First-principles data

PBEsol ΔSCF on r2SCAN+rVV10 geometries predicts that a surface Ti atom (bonded to 5 N, and to O of the adsorbate; 0.1 Å below the adsorbate-free surface's top heavy atom; one of 2 alike) beside reacted CF3COOH (split into C2F3O2 (on Ti) and H (on N)) on TiN(100) (clean surface) (coverage 0.86 per nm²) (remark: its lab check passed, but had no case like this; other products may be lower) has a Ti 2p3/2 relative binding energy (substrate line set to zero) of 0.18 eV.
PBEsol ΔSCF on r2SCAN+rVV10 geometries gives a surface Ti atom (bonded to 8 Si, and to Cl of the adsorbate; 0.1 Å above the adsorbate-free surface's top heavy atom) beside intact adsorbed AlMe2Cl on clean (001)-oriented C54 TiSi2 surface (coverage 0.64 per nm²) (remark: its lab check passed, but had no case like this; the thin slab distorts; the surface is metastable, as it has a lower form; at best metastable, as a reacted form is lower) a Ti 2p3/2 relative binding energy (substrate line set to zero) of 0.68 eV.